compound; symmetry; system; functional; remark; density of states within about 0.4 eV of the Fermi level [states/eV per atom]
NiAs-type AlP; P63/mmc; -; r2SCAN meta-GGA; -; 0.141
CaZnAl; C2/m; -; BEEF-vdW; -; 0.484
In6Se3S2; C2/m; -; DFT (PBEsol); -; 0.254
Zr2In; P6_3/mmc; neutral hydrogen interstitial (H_{i}), simulation box of 36 atoms; r²SCAN+D3(BJ); -; 0.911
Ca2BiAs; P4/mmm; neutral Bi-on-As antisite, 32-atom cell; r2SCAN meta-GGA; -; 0.344
MoAl5; P6322; Ti substituting for Al (site 3 of 3), 1 in 30; HSE06 hybrid DFT; -; 0.178
PtInF6; C2/m; Ge substituting for In, 1 in 4; HSE06+D3(BJ); doubtful: it relaxed to a cell whose proportions differ from the given one's by over 8%; 0.164
Zr2Nb2C3; R-3m; neutral niobium-on-zirconium antisite defect (NbZr), simulation box of 28 atoms; optB88-vdW; -; 0.529